Computed values

formula; functional; remark; log10 of an upper bound on the rate constant in cm³ molecule⁻¹ s⁻¹ (100 °C, high-pressure limit); log10 of an upper bound on the rate constant in cm³ molecule⁻¹ s⁻¹ (200 °C, high-pressure limit); log10 of an upper bound on the rate constant in cm³ molecule⁻¹ s⁻¹ (300 °C, high-pressure limit); log10 of an upper bound on the rate constant in cm³ molecule⁻¹ s⁻¹ (400 °C, high-pressure limit)
reaction of AlCl3 with CH3SH to form Al(CH3S)Cl2 and HCl in the gas phase; collision-limit rate theory on PBE0-D3(BJ)//ωB97X-D3(BJ); "the same calculation in ωB97M-V missed its lab check on rates; no saddle was found, and the real rate may be far lower"; -15.6; -14.4; -13.6; -13.0
reaction of NiClF with HF to form NiF2 and HCl in the gas phase; collision-limit rate theory on ωB97M-V//ωB97X-D3(BJ); "this method missed its lab check on rates; no saddle was found, and the real rate may be far lower"; -16.1; -14.7; -13.7; -13.0